{"formula": "Na at the Cu(111)/β-Si3N4(0001) coincidence interface", "case": "lowest-energy site, one solute atom per 0.50 nm², 9:1 surface unit cell match, twist angle 0°, Si3N4 strain -0.3% and -0.3%", "xc": "r2SCAN", "remark": "an idealized interface, with no sites tried inside the Si3N4", "shortest Na-N distance from the solute [Å]": 2.23, "shortest Na-Cu distance from the solute [Å]": 2.57, "shortest Na-Si distance from the solute [Å]": 2.89, "Bader charge of the Na solute [e]": 0.80, "volume of the Voronoi polyhedron around the Na solute [Å^3]": 14.3}